Computed values

- diamond cubic silicon (Fd-3m), Zn_Si-Zn_Si, charge -1, spin 1/2, about C2h symmetry, nucleus: Si with 1 Zn at 2.33 Å and 3 Si at 2.33 to 2.36 Å, 4.02 Å from the atom with the most spin, mean of 2 alike: HSE06 (remark: probably depends on the cell's size) atomic spin population (Voronoi partitioning) 0.001 electrons, PAW-sphere s spin population of the atom -0.001 electrons, d-orbital spin population in the atom's PAW sphere 0.001 electrons
- beta-Si3N4 (P63/m), interstitial H next to interstitial O, net spin 1 μB at charge 0 and 0 μB at charge -1, in a metastable form at charge -1: r2SCAN (remark: one charge is never the lowest (negative U); such energies were too low in their lab check) vertical optical emission energy, conduction band to defect, charge 0 before capture 2.84 eV, vertical photoionization energy for hole emission from charge state 0 2.15 eV